- added helium atom in amorphous Ti₄₂Si₈N₅₀, in one cell, at the highest saddle of the easiest endless path, with nearby atoms Ti 1.80, N 1.97, Ti 2.07, Ti 2.11 Å away: r2SCAN meta-GGA (remark: a learned potential made the glass) imaginary vibrational wavenumber of the helium atom in a frozen host matrix, lowest of three modes 123 1/cm, middle of the three He normal-mode frequencies in a rigid host 686 1/cm, He vibrational frequency (frozen host, highest of three modes) 982 1/cm